{"formula": "BiMg2Na3O6", "sg": "No. 12", "case": "point defect Li(i)×, 36-atom cell, from the pure elements", "xc": "MS-PBEl", "remark": "doubtful: it includes the strain energy of another functional's geometry", "E_form [eV]": 0.12}
{"formula": "Sn3Ga3Au4", "sg": "No. 156", "case": "point defect V(Sn)× (site 3 of 3), 40-atom cell, from the pure elements", "xc": "vdW-DF2", "remark": "doubtful: it includes the strain energy of another functional's geometry", "E_form [eV]": -0.77}
{"formula": "Rb3FeO3", "sg": "C2/m", "xc": "AM05", "highest spin moment of any atom [Bohr magnetons]": 3.607}
{"formula": "ilmenite-type CuVO3", "sg": "R-3", "xc": "r2SCAN", "V/N [Å3/atom]": 9.9}
{"formula": "Co3Si", "sg": "No. 194", "case": "point defect Ti(Si), 1 in 6", "xc": "r2SCAN", "electronic density of states near the Fermi level (within about 0.4 eV) [states/eV per atom]": 1.071}
{"formula": "GaZn2Ti3", "sg": "No. 12", "case": "point defect Al(Ga), 1 in 6", "xc": "LDA", "remark": "doubtful: it includes the strain energy of another functional's geometry", "substitution energy E_sub [eV]": 0.34}
{"formula": "ReFe9Ge8", "sg": "No. 189", "case": "far pair", "xc": "PBEsol", "electronic density of states near the Fermi level (within about 0.4 eV) [states/eV per atom]": 0.843, "spin polarisation near the Fermi level [%]": -40.11, "net μ_spin per cell [Bohr magnetons]": 20.4, "highest spin moment of any atom [Bohr magnetons]": 1.512}
{"formula": "tantalum disulphide (TaS2)", "case": "point defect N(S) in a sheet, 12.5% N", "xc": "HSE06", "remark": "doubtful", "electron work function [eV]": 5.12}
{"formula": "Pd2AgZn", "sg": "P4/mmm", "xc": "OFR2", "electronic density of states near the Fermi level (within about 0.4 eV) [states/eV per atom]": 0.258}
{"formula": "SnZnCa2", "sg": "No. 123", "xc": "r2SCAN", "cell length a [Å]": 5.289, "unit-cell edge length c [Å]": 3.784}
{"formula": "Mo3TaSeS5Te2", "sg": "No. 8", "xc": "r2SCAN", "electronic density of states near the Fermi level (within about 0.4 eV) [states/eV per atom]": 0.303}
{"formula": "Au5Ni", "sg": "No. 12", "xc": "PBEsol", "V/N [Å3/atom]": 16.0}